α-cristobalite SiO<sub>2</sub>(101) surface with 4.9 single silanol groups per nm², band of the wag of CH2 bonded to C and O (the lower in wavenumber of 2 such; one mode per cell) at the reacting site after the step O-HfCl3* + glycol → O-HfCl2(OCH2CH2OH)* + HCl (earlier: HfCl4 binds at O-H and loses Cl as HCl), 1.6 nm² per periodic cell
functional: GGA-PBEsol
remark: not checked against measurements; another conformer than in r2SCAN+rVV10; the product may have lower forms; rough, from few k-points
absolute IR intensity A per cell (E ∥ surface, both directions summed): 3.8 km/mol